When Be3MnTe4 (space group I-42m) is calculated with r²SCAN+rVV10, the calculated minimum direct energy gap is 1.88 eV.

When Li₄GeO₃(O₂) (space group Pmn2₁) is calculated with HSE06, the calculated minimum direct energy gap is 3.08 eV.

We ran HSE06 on LiBePO₄ (space group I4̄) and found that its calculated minimum direct energy gap is 9.11 eV, its mass density is 2.65 g cm⁻³ and its energy relative to competing phases is 23 meV atom⁻¹.

When H (space group P63/mmc) is calculated with HSE06, the calculated minimum direct energy gap is 10.37 eV. When H2 (solid, P63/mmc) is measured, the optical gap is 10.9 eV (electronic excitation threshold at zero pressure).